Simulation summary

formula  space group  system  method  mean density of states in a window of roughly ±0.4 eV centred on E_F [states/eV per atom]
NbPt3 intermetallic  I4/mmm, #139  -  DFT (PBEsol)  0.558
Sn2Bi2Te3Se3  Pm, #6  1 + 1 superlattice  hybrid DFT (HSE06)  0.318
Pb3NBi  P6_3/mmc, #194  -  mTASK  0.228
Ca4LaLuGe2N2  P4/mmm, #123  1 + 1 superlattice  hybrid DFT (HSE06)  0.034
LaYMgAl intermetallic  P4mm, #99  -  WC  0.816
CoRuCuAl2 intermetallic  P4mm, #99  1 + 1 superlattice  DFT (r2SCAN)  0.704
YSiGe  P2/c, #13  2 + 2 superlattice  mBEEF  0.348
W2IrPt  Pmm2  3 + 3 superlattice  DFT (r2SCAN)  0.504